formula; space group; theory; ΔE_mix vs. R3m HgIn4Sb4Te and R3m HgAl4Sb4Te [meV/atom]
monoclinic Hg2AlIn7Sb8Te2; No. 6; N12; 5.541